First-principles data

At the SevenNet-0 (machine-learned potential) level, Ba2 S6 Sn1 Ti1 in P4mm (-0.8% (001) biaxial strain) (remark: doubtful: it relaxed to a cell whose proportions differ from the given one's by over 8%) shows a V/N of 26.7 Å³ per atom.